First-principles data

compound; symmetry; case; theory; remark; highest optical phonon frequency at Γ [cm-1]
BaSrAsI; R3m; -1.6% biaxial strain in the (11-20) plane; DFT-r2SCAN; without LO-TO splitting; 152
GaAl3P4; P3m1; on the lattice of GaAl3As4; DFT-r2SCAN; without LO-TO splitting; 415
Cs2SrSn2Se2S2; C2/m; -; DFT-r2SCAN; without LO-TO splitting; 283
Fr2AsCl5; I4mm; +1.5% biaxial strain in the (001) plane; DFT-PBEsol; without LO-TO splitting; 361
magnesium germanium diphosphide; P-4m2; -1.5% uniaxial strain along [100], other dimensions held; PET-OMat-S (machine-learned potential); without LO-TO splitting; 378
MgZn2O3; I-4m2; at 5 GPa; DFT-PBEsol; without LO-TO splitting; 602
Mg2STe; P3m1; -2% uniaxial strain along [0001]; PET-OMat-S (machine-learned potential); without LO-TO splitting; 366
Os2N; P6_3/mmc; -; DFT-PBEsol; without LO-TO splitting; 434